Crystal & Symmetry & Functional & Result \\
\hline
YScMgIn & F-43m & DFT-r2SCAN & ⟨q_Bader⟩(Y) 1.23 e; ⟨q_Bader⟩(Sc) 1.19 e; ⟨q_Bader⟩(Mg) 0.25 e; ⟨q_Bader⟩(In) -2.66 e \\
NpOAt & P4/nmm & r2SCAN+rVV10 & ⟨q_Bader⟩(Np) 1.99 e; ⟨q_Bader⟩(O) -1.35 e; ⟨q_Bader⟩(At) -0.63 e \\
Au1 Ca4 Ir1 & #15 & DFT-r2SCAN & ⟨q_Bader⟩(Ca) 1.21 e; ⟨q_Bader⟩(Ir) -2.41 e; ⟨q_Bader⟩(Au) -2.43 e \\
Hg2 Sr1 & #74 & DFT-r2SCAN & ⟨q_Bader⟩(Sr) 1.42 e; ⟨q_Bader⟩(Hg) -0.71 e \\
C3 Co3 Ta2 V4 & #15 & DFT-r2SCAN & ⟨q_Bader⟩(Ta) 1.39 e; ⟨q_Bader⟩(V) 1.21 e; ⟨q_Bader⟩(Co) -0.74 e; ⟨q_Bader⟩(C) -1.80 e \\
Au1 Se2 Sn1 & #166 & DFT-r2SCAN & ⟨q_Bader⟩(Au) 0.12 e; ⟨q_Bader⟩(Sn) 1.02 e; ⟨q_Bader⟩(Se) -0.57 e \\
Ba4 Cl2 P1 Sb1 & #10 & r2SCAN+rVV10 & ⟨q_Bader⟩(Ba) 1.37 e; ⟨q_Bader⟩(Sb) -1.80 e; ⟨q_Bader⟩(P) -1.91 e; ⟨q_Bader⟩(Cl) -0.89 e \\
Al1 Au4 Ti1 & #12 & DFT-r2SCAN & ⟨q_Bader⟩(Ti) 1.61 e; ⟨q_Bader⟩(Au) -0.87 e; ⟨q_Bader⟩(Al) 1.86 e \\